According to DFT (r2SCAN), an O atom (bonded to 2 In and 2 Ga; 2.99 Å from the defect) at interstitial H (charge -1; as H on metal; nearest metals Zn at 1.6 Å, In at 2.1 Å, Zn at 2.6 Å, Zn at 2.7 Å and Zn at 3.1 Å) in a-InGaZnO (In:Ga:Zn = 3:1:2) (remark: not checked against measurements; a learned potential made the glass; usually not the lowest form at this charge; without the cell's charged background, about 0.2 eV higher per unit of positive charge; with the core hole its sign may differ) has a ΔEB(O 1s, initial state) with respect to the pristine-film O average of 0.10 eV and an initial-state chemical shift of the O 1s XPS binding energy from the same atom's defect-free value of -0.08 eV.

According to r²SCAN+rVV10, a gain peak (mostly the antisymmetric Si-O stretch of O bonded to two Si) in the infrared difference spectrum (after less before, reacting groups only, field normal to the surface, 20 cm-1 line width) of the step O-H* + Si(nPr)(OMe)3 → O-Si(nPr)(OMe)2* + MeOH on Q³ α-cristobalite SiO2(101) surface (4.9 SiOH nm⁻²) (A_cell = 1.6 nm²) (remark: such values missed their lab check in r2SCAN+rVV10; the product may have lower forms) has a harmonic wavenumber of 1149 cm-1.

At the DFT-PBEsol level, the band of the bend of OH bonded to two Al (the 2nd highest in wavenumber of 3 such; 2 modes per cell) at the reacting site before the step O-H* + SiMe2(NMe2)2 → O-SiMe2(NMe2)* + HNMe2 on hydroxylated alpha-Al2O3 (0001) carrying 15.3 × 10¹⁴ bridging OH/cm² (A_cell = 1.4 nm²) (remark: not checked against measurements; less sure, as it couples to atoms that were held; rough, from few k-points) shows a sum of the two in-plane components of the infrared intensity per cell of 320 km/mol.

At the hybrid DFT (HSE06) level, Fe on W's site in free-standing monolayer 2H-WS2 (remark: such values missed their lab check) shows an acceptor ionization energy (0/−1) of 1.45 eV, a (0/−1) level's depth below the conduction band minimum of 0.91 eV, an ε(0/-1) vs. vacuum of -4.66 eV, a (−1/−2) level relative to the valence band maximum of 2.47 eV, a (−1/−2) level's depth below the conduction band minimum of -0.11 eV and an ε(-1/-2) vs. vacuum of -3.64 eV.

According to DD-PBE0 on HSE06 geometries, substitutional B complexed with substitutional Au in diamond cubic Si [Fd-3m] (charge +1, spin 1/2, about C3v symmetry, nucleus: Si with 4 Si at 2.35 to 2.36 Å, 5.74 Å from the atom with the most spin, mean of 3 alike) (remark: sensitive to the k-mesh; the isotropic part lacks core polarization) has an A_iso(²⁹Si) of -5.02 MHz and an A_dip(²⁹Si) (A∥ = A_iso + 2A_dip) of -1.60 MHz.

At the r²SCAN+rVV10 level, one Zr atom on free-standing monolayer 1H-MoS2 with two neighbouring empty S columns (where it lands, in a periodic sheet of 77 atoms) shows a HOMO level, with the atom-side vacuum level as zero of -5.52 eV and a LUMO energy relative to the vacuum level on the atom's side of -4.66 eV.

At the ωB97X-D3(BJ) level, the ligand-exchange pathway from GeCl4 + AlH3 to GeHCl3 + AlH2Cl in the gas phase shows a transition-state entropy at 298 K and 1 bar (relative to the separated reactants, singlet path) of -138.8 J/(mol K) and a zero-point contribution to the transition-state enthalpy (relative to the separated reactants, singlet path) of 8.9 kJ/mol.

At the optB88-vdW//r²SCAN+rVV10 level, the reaction [C5H13O2Si]* + Ru(tmm)(CO)3 → [C5H13O2Si]Ru(tmm)(CO)2* + CO (Ru(tmm)(CO)3 = tricarbonyl(trimethylenemethane)ruthenium) at a full inhibitor layer of trimethoxy(propyl)silane (bound by Si(nPr)(OMe)3 + H* → SiC5H13O2* + CH4O; 2.5 per nm²), less one molecule per cell, on amorphous HfO2 with 6.7 OH per 100 Å² of surface (slab cell with a surface area of 1.19 nm²) (remark: not checked against measurements; one patch of a glass that a learned potential made) shows a reaction energy before product desorption, relative to the separated reactants of 0.49 eV and a reaction energy between isolated reactants and isolated products of 0.71 eV.